1. Mg3CdO4 (space group R-3m): MACE-MPA-0 (machine-learned potential) lowest optical phonon at the zone centre (negative if imaginary) 55.73 cm⁻¹
2. GaAl4P4As (space group R3m): GGA-PBEsol mean electron mass 0.32 electron masses